Calculated properties

Calculations on silicon substituting for aluminum at the Σ3 (112)[11̄0] symmetric tilt grain boundary in L1_2 Al₃Sc (one solute atom per 1.64 nm²) with PBEsol (remark: not checked against measurements) yield a segregation energy at the most stable site, relative to a substitutional site in bulk Al₃Sc (negative = favorable segregation) of -0.58 eV.